Simulation summary

Calculations on As substituting for Si at the Σ13 (510)[001] symmetric tilt grain boundary in diamond-cubic Si (charge 0e, solute coverage 1/1.51 nm⁻²) with PBEsol (remark: not checked against measurements; a carrier is delocalized, so it depends on the cell's size) yield a segregation energy from a substitutional site in bulk Si (negative if bound) (most stable site) of -0.23 eV.